| Formula | Symmetry | Method | Result |
|---|---|---|---|
| AuZn5Zr6 | Immm | DFT (r2SCAN) | K0 118 GPa |
| Ag3ZnAl3 | R3m | DFT (r2SCAN) | ε2 at 3 eV excluding the intraband (Drude) term 11; ε2 at 5 eV excluding the intraband (Drude) term 2.7 |
| Bi2Mg2Pd | Ibam | DFT (r2SCAN) | principal EFG component Vzz at the Mg site -1.42 ×10²¹ V/m²; EFG asymmetry parameter η at the Mg site 0.93; magnitude of the Mg quadrupole coupling constant 6.83 MHz; highest-frequency Mg NQR line 1.83 MHz; principal EFG component Vzz at the Pd site -3.22 ×10²¹ V/m²; EFG asymmetry parameter η at the Pd site 0.85 |
| CaMnTe2 | P-3m1 | r²SCAN+rVV10 | shear modulus of elasticity 27.2 GPa; E-modulus 68.7 GPa; Poisson ratio 0.26; crystal density 5.16 g/cc; modulus of hydrostatic compression 48.3 GPa; universal anisotropy index A^U 0.53 |
| Co3La2Sn | R-3m | DFT (r2SCAN) | net magnetization 0.63 Bohr magnetons per atom |
| KRbSSe2Sn | P-1 | r²SCAN+rVV10 | me* (DOS) 0.43 m₀; effective conduction band density of states (300 K) 7e+18 cm^-3; spacing of the two lowest CBs 0.41 eV; mh* 3.6 m₀; mh* (DOS) 5.3 m₀; 300 K effective density of valence-band states NV 3.1e+20 cm^-3 |
| Cl10Cs4Mg3 | I4/mmm | r²SCAN+rVV10 | ab-plane hole mass 2.2 m₀ |
| CaZrO3 | P4mm | DFT (r2SCAN) | calculated minimum direct energy gap 4.45 eV |